DFT results

Task: estimate the r²SCAN result for SmCuSn (space group P6_3mc).
Answer: bulk modulus 81 GPa

Q: What does r²SCAN give for Ti2MnAl (space group P4/mmm)?
A: The bulk modulus is 153 GPa.

Q: What does r²SCAN give for LiScPdSn (space group F-43m)?
A: The bulk modulus is 100 GPa.

Q: What does r²SCAN give for brownmillerite-type dicalcium aluminate?
A: The bulk modulus is 155 GPa.

Task: estimate the r²SCAN+rVV10 result for LaHf4Se8 (space group R-3m).
Answer: bulk modulus 54 GPa

Task: estimate the r²SCAN result for Ir2Ga9 (space group Pc).
Answer: bulk modulus 110 GPa

Task: estimate the r²SCAN result for MgPd7As2Te2 (space group I4/mmm).
Answer: bulk modulus 107 GPa

Task: estimate the r²SCAN result for SrAuIn5 (space group P4/mmm).
Answer: bulk modulus 49 GPa

Task: estimate the r²SCAN+rVV10 result for KSbI4 (space group C2/m).
Answer: bulk modulus 12 GPa

Task: estimate the r²SCAN+U result for CuFeAsO6 (space group C2/c).
Answer: bulk modulus 140 GPa

Q: What does r²SCAN give for Ni5IrCu2 (space group Immm)?
A: The bulk modulus is 216 GPa.

Q: What does r²SCAN give for Ag3Ga6Al (space group P-3m1)?
A: The bulk modulus is 78 GPa.